Within RPBE, ordered PdAs1.5P0.5(10-11) (R-3, #148) is found to have a RPBE dissociative adsorption energy of H2 (adjacent fragments) of 0.33 eV.
AlPdBa(001) (P4/nmm, #129) was studied in RPBE (remark: on (001), nearest to Pd), where its RPBE dissociative adsorption energy of H2 (adjacent fragments) equals -0.93 eV.